DFT results

| Crystal | Space group | Theory | Result |
|---|---|---|---|
| V4ZnC3 | P63/mmc | r²SCAN | reflectivity (450 nm) 48 %; reflectivity (550 nm) 57 %; reflectivity (633 nm) 59 %; reflectivity (650 nm) 60 % |
| ErNa₃Nd₂Te₆ | No. 12 | r2SCAN+rVV10 | minimum erbium–tellurium bond distance d_min 3.07 Å; minimum neodymium–tellurium bond distance d_min 3.16 Å; minimum sodium–tellurium bond distance d_min 3.19 Å |
| F₄Na₂OV | No. 15 | r2SCAN+U | magnitude of e²qQ/h at the O site 1.11 MHz; highest pure quadrupole resonance frequency of oxygen 0.333 MHz |
| Ca4As2N | I4/mmm | r²SCAN | mean Bader effective charge QB of Ca 1.41 e; mean Bader effective charge QB of As -1.90 e; mean Bader effective charge QB of N -1.84 e |